* TiFeAl [Cmcm]: r2SCAN mass per unit volume 5.04 g cm⁻³, cohesive energy 4.66 eV atom⁻¹, N(E_F) 0.621 per eV per atom